DFT results

At the r2SCAN meta-GGA level, ScAlSi2O7 (C2) shows a hole conductivity effective mass (directional harmonic mean) of 2.509 m_0. At the rev-vdW-DF2 level, an isolated sheet of ordered Sn₀.₂₅Ge₀.₇₅S₀.₃₇₅Se₀.₆₂₅ (#6) (2 ML) shows a hole conductivity effective mass (directional harmonic mean) of 0.363 m_0. According to SevenNet-l3i5 (machine-learned potential), H substituting for N in HfNbCN (P3m1) (1 in 9) has a substitutional energy of 2.22 eV. At the GGA-PBEsol level, a (110) slab of cesium (thickness ~8 Å, Rb replacing the outermost Cs atoms) shows a workfunction of 2.26 eV. At the rev-vdW-DF2 level, V substituting for Pb in TiPbS2Se2 (P3m1) (1 in 4) shows a lattice parameter a of 3.642 Å, an average distance from the dopant site to its 6 nearest neighbors of 2.433 Å and a ΔV_atom/V_atom of -1.791 %. At the GGA-PBE level, the (11-20) intermetallic IrAuIn₄ surface (#166) (6.9 Å thick film) shows an electronic DOS in a window of about ±0.2 eV centered on the Fermi energy of 0.564 states/eV per atom. According to GGA-PBEsol, the (11-20) Pb₄SnSeTe₄ surface (#160) (9.1 Å thick film) has a mean NN distance of 2.964 Å, a film thickness (nucleus to nucleus) of 7.168 Å and a shortest interatomic distance of 2.748 Å. According to r²SCAN+D3(BJ), an isolated sheet of rhombohedral ZIS (2 ML) (remark: doubtful) has a workfunction of 7.15 eV. According to GGA-PBEsol, the (11-20) O3-NaScO₂ surface (4.7 Å thick film) has a mean NN distance of 2.108 Å, a film thickness (nucleus to nucleus) of 3.218 Å and a shortest interatomic distance of 1.980 Å. At the GGA-PBE level, ordered TiMo₀.₂₅W₀.₇₅CN (#156) shows a ΔHf of -0.68 eV atom⁻¹. At the SevenNet-l3i5+D3(BJ) (machine-learned potential) level, sodium lithium cadmium bromide (Na₃Li₃CdBr₈) (#12) shows a cell volume per atom of 24.4 Å3/atom. According to r2SCAN meta-GGA, intermetallic Fe₅Co₄Ni (#123) (remark: doubtful: it includes the strain energy of another functional's geometry) has a ΔHf of -0.16 eV atom⁻¹. According to r2SCAN meta-GGA, ReGe2 (C2/m) has a shortest interatomic distance of 2.485 Å. At the revPBE level, a neutral silicon vacancy (site 5 of 14) in ordered Sn₀.₁₂₅Si₀.₈₇₅ (#6) (periodic cell with 32 atoms) shows a calculated electronic gap between occupied and empty levels of 0.000 eV. At the GGA-PBEsol level, a neutral arsenic vacancy in BAlAsSb (#25) (vs. pure elements, 32 atoms/cell) shows a formation enthalpy of 0.63 eV. According to GGA-PBE, the (11-20) ordered Na₁.₅Li₁.₅Bi surface (#187) (7.8 Å thick film) has a specific surface energy of 0.34 J m⁻². At the DFT-LDA level, nitrogen at the carbon position (site 4 of 4) in ordered Si₂.₅Ge₀.₅C₂ (#8) (8.33% N doping) shows an electronic DOS in a window of about ±0.4 eV centered on the Fermi energy of 0.126 states/eV per atom. According to SevenNet-0 (machine-learned potential), a neutral oxygen vacancy in rutile germania (#136) (24-atom cell, O-rich growth conditions) has a formation enthalpy of 4.73 eV. At the GGA-PBEsol level, the (001) B1 strontium sulfide surface (17.7 Å thick film) shows an electron affinity (EA) of 2.32 eV. At the GGA-PBE level, a (11-20) slab of InGaNAs (slab thickness of about 8 Å, surface indexed in the ordered cell) shows a lattice parameter a of 6.271 Å, a cell parameter along the b axis of 6.594 Å, a mean NN distance of 2.097 Å and a thickness excluding van der Waals radii of 6.845 Å. According to revPBE, bismuth at the hafnium position (site 1 of 2) in ordered HfGe₀.₅Si₀.₅O₄ (#82) (1 in every 4 substituted) (remark: doubtful) has a total spin moment ms of the cell of 0.418 μ_B and a maximum site-projected spin moment of 0.077 μ_B. According to r2SCAN meta-GGA, the (010) ordered GeS₀.₂Te₀.₈ surface (#8) (8.1 Å thick film) (remark: doubtful) has a calculated min. direct gap of 0.796 eV. At the RPBE+D3 level, a sheet of Sn4Se3S5 (remark: doubtful: it includes the strain energy of another functional's geometry) shows a mixing enthalpy ΔH_mix with respect to SnSe₂ and SnS₂ in the same 2D structure of 5.909 meV per atom. At the DFT-LDA level, bismuth at the arsenic position in ilmenite-type lithium metaarsenate (1 in every 8 substituted) (remark: doubtful) shows a substitutional energy of 2.72 eV. At the revPBE level, a (111) film of Ni3Fe (about 10 Å thick, with Pd for the outermost Ni) shows a total magnetic moment per atom of 1.14 Bohr magnetons per atom. According to GGA-PBE, an isolated sheet of indium monotelluride has an ionization potential (IP) of 5.06 eV. At the r2SCAN meta-GGA level, an isolated sheet of ordered PtS₀.₂₅Se₁.₇₅ (#6) (thickness 1 layer) (remark: doubtful) shows an ionization potential (IP) of 5.96 eV. At the GGA-PBEsol level, the (001) Al₂Si₂O₇ surface (#15) (8.8 Å thick film) shows a calculated E_gap of 4.75 eV. According to PET-OMat-S (machine-learned potential), the (110) face of nickel palladium silicide (NiPdSi) (#216) (7.8 Å thick film) has a specific surface energy of 1.32 J m⁻². At the PBEsol+D3(BJ) level, an isolated sheet of BiSbTe₃ (#12) (thickness 1 layer) shows an electron affinity (EA) of 4.36 eV. At the r2SCAN meta-GGA level, the (110) CsCl-type LiPd surface (10.4 Å thick film) (remark: doubtful: it includes the strain energy of another functional's geometry) shows a specific surface energy of 1.10 J m⁻². At the DFT-LDA level, a neutral H interstitial in Hf3ZrO8 (I-42m) (24-atom cell) (remark: doubtful) shows a total spin moment ms of the cell of 0.000 μ_B and a maximum site-projected spin moment of 0.000 μ_B.